Calculated properties

SSeSn (P3m1), +1.6% (0001) biaxial strain | LDA (VWN) | conduction-band effective mass 0.29 m0